magnesia, Li on the Mg site paired with an O vacancy (Li_Mg–V_O), charge +1, atom: Mg with 5 O at 1.96 to 2.07 Å, 2.3 Å from the defect | r2SCAN ΔSCF (remark: such values missed their lab check, which had only other elements; the frozen core may make Mg's shifts 10 to 20% too large) | Mg 2p BE shift vs. pristine crystal: 0.72 eV | initial-state term of ΔEB(Mg 2p) (defective minus perfect crystal): 0.76 eV | final-state term of the Mg 2p CLS (referenced to the defect-free bulk): -0.04 eV
gallium(III) phosphide, Mg on the Ga site paired with N on the P site (Mg_Ga–N_P), charge -1, atom: Mg with 1 N at 2.11 Å and 3 P at 2.52 Å, part of the defect | r2SCAN ΔSCF (remark: such values missed their lab check, which had only other elements; one k-point can split like atoms by about 0.3 eV; the frozen core may make Mg's shifts 10 to 20% too large) | Mg 2p BE shift referenced to the magnesium-on-gallium defect with charge -1: 0.56 eV | initial-state contribution to the Mg 2p core-level shift relative to substitutional Mg on the Ga site in charge state -1: 0.40 eV | final-state screening term in ΔEB(Mg 2p) relative to Mg_Ga(q = -1): 0.16 eV